gas-phase reaction Al(Me-amd)(CH3)2 → AlH(CH3)2 + CH3NC(CH3)NCH2, Me-amd: N,N'-dimethylacetamidinate by optB88-vdW//PBE0-D3(BJ) (remark: the same calculation in ωB97M-V missed its lab check) -> reaction enthalpy at 298 K 302.0 kJ mol⁻¹
insertion HfCl$_{4}$(g) + SiH$_{2}$(g) → Hf(SiH$_{2}$Cl)Cl$_{3}$(g) by ωB97M-V//ωB97X-D3(BJ) (remark: this method missed its lab check on transition metals' reaction enthalpies; the bond is only partly broken in the product) -> enthalpy of reaction at 298 K -120.3 kJ mol⁻¹, free enthalpy of reaction Δ$_{r}$G at 100 °C and 1 bar -67.1 kJ mol⁻¹, free enthalpy of reaction Δ$_{r}$G at 200 °C and 1 bar -52.4 kJ mol⁻¹, free enthalpy of reaction Δ$_{r}$G at 300 °C and 1 bar -37.8 kJ mol⁻¹, free enthalpy of reaction Δ$_{r}$G at 400 °C and 1 bar -23.3 kJ mol⁻¹
gas-phase reaction Al(C2H5)3 → Al(C2H5)2 + C2H5 by RPBE//PBE0-D3(BJ) (remark: not checked against measurements) -> reaction enthalpy at 298 K 268.5 kJ mol⁻¹
gas-phase reaction Ni(dmap)2 → Ni(dmap) + dmap, dmap: 1-dimethylamino-2-propoxide by CCSD(T)//PBE0-D3(BJ) (remark: not checked against measurements; a ground state's spin is unsure; the program warned about an electronic state) -> reaction enthalpy at 298 K 487.8 kJ mol⁻¹
the gas-phase reaction SiH3N(CH3)2 → SiHN(CH3)2 + H2 by rev-vdW-DF2//PBE0-D3(BJ) (remark: not checked against measurements) -> reaction enthalpy at 298 K 130.6 kJ mol⁻¹
the gas-phase reaction AlH3(N(CH3)3) → AlH2(N(CH3)3) + H by ωB97M-V//PBE0-D3(BJ) (remark: not checked against measurements) -> reaction enthalpy at 298 K 381.0 kJ mol⁻¹
gas-phase reaction Be(NEtMe)2 → BeH(NEtMe) + MeN=CHMe by ωB97M-V//PBE0-D3(BJ) (remark: not checked against measurements) -> reaction enthalpy at 298 K 169.7 kJ mol⁻¹, ΔG$_{rxn}$ at 298 K and 1 bar 117 kJ mol⁻¹, ΔG$_{rxn}$ at 500 K and 1 bar 79 kJ mol⁻¹, ΔG$_{rxn}$ at 700 K and 1 bar 40 kJ mol⁻¹
the gas-phase reaction CH3CH2SH + Si(NH2)(OSiH3)3 → NH3 + Si(OSiH3)3(SCH2CH3), second reactant: a molecular model of an amino group on oxide; surface modeled: silicon oxynitride by ωB97M-V//ωB97X-D3(BJ) (remark: not checked against measurements) -> enthalpy of reaction at 298 K 10.6 kJ mol⁻¹, free enthalpy of reaction Δ$_{r}$G at 100 °C and 1 bar 28.1 kJ mol⁻¹, free enthalpy of reaction Δ$_{r}$G at 200 °C and 1 bar 33.7 kJ mol⁻¹, free enthalpy of reaction Δ$_{r}$G at 300 °C and 1 bar 39.4 kJ mol⁻¹, free enthalpy of reaction Δ$_{r}$G at 400 °C and 1 bar 45.4 kJ mol⁻¹
gas-phase reaction MoOCl4 + Si(OOH)(OSiH3)3 → MoO(OOSi(OSiH3)3)Cl3 + HCl, second reactant: a molecular model of a hydroperoxide; surface modeled: silica by PBE0-D3(BJ)//ωB97X-D3(BJ) (remark: not checked against measurements; the new group bends back onto the metal, which a surface may not allow) -> enthalpy of reaction at 298 K -31.5 kJ mol⁻¹
gas-phase reaction RhCl(CO)2 → Rh(CO)2 + Cl by CCSD(T)//PBE0-D3(BJ) (remark: not checked against measurements) -> reaction enthalpy at 298 K 363.0 kJ mol⁻¹
gas-phase reaction Te(vinyl)2 → TeH(vinyl) + C2H2 by PBE0-D3(BJ) (remark: not checked against measurements) -> reaction enthalpy at 298 K 169.5 kJ mol⁻¹, ΔS$_{rxn}$ at 298 K and 1 bar 150 J/(mol K)
gas-phase silylation Ru(MeCp)2 + SiH4 → Ru(MeCp)(SiH3) + MeCpH, MeCpH: 1-methylcyclopentadiene by PBE0-D3(BJ)//ωB97X-D3(BJ) (remark: not checked against measurements) -> enthalpy of reaction at 298 K 287.5 kJ mol⁻¹
the gas-phase insertion Ti(CH3)Cl3 + SiH2 → Ti(SiH2Cl)(CH3)Cl2 by r2SCAN-D4//ωB97X-D3(BJ) (remark: the same calculation in ωB97M-V missed its lab check on transition metals' reaction enthalpies) -> enthalpy of reaction at 298 K -137.1 kJ mol⁻¹
gas-phase reaction TaF4(OEt) → TaF4(OH) + C2H4 by r2SCAN-D4//PBE0-D3(BJ) (remark: not checked against measurements) -> reaction enthalpy at 298 K 78.4 kJ mol⁻¹
gas-phase reaction AlH2(CH3CH(CH3)O) → AlH2(CH3) + CH3CHO by CCSD(T)//PBE0-D3(BJ) (remark: not checked against measurements) -> reaction enthalpy at 298 K 179.1 kJ mol⁻¹
gas-phase reaction MoOF4 + HCOOH → MoO(HCOO)F3 + HF by ωB97M-V//ωB97X-D3(BJ) (remark: this method missed its lab check on transition metals' reaction enthalpies) -> enthalpy of reaction at 298 K 18.4 kJ mol⁻¹, free enthalpy of reaction Δ$_{r}$G at 100 °C and 1 bar 26.6 kJ mol⁻¹, free enthalpy of reaction Δ$_{r}$G at 200 °C and 1 bar 28.4 kJ mol⁻¹, free enthalpy of reaction Δ$_{r}$G at 300 °C and 1 bar 30.1 kJ mol⁻¹, free enthalpy of reaction Δ$_{r}$G at 400 °C and 1 bar 31.6 kJ mol⁻¹